Computed values

With GGA-PBEsol, we obtain for orthorhombic MnNi5Cu6 (space group Immm) (at 6 GPa) a calculated band-gap energy of 0.00 eV.

Calculations on rhombohedral TiPt (space group R-3m) with GGA-PBEsol yield a calculated band-gap energy of 0.00 eV.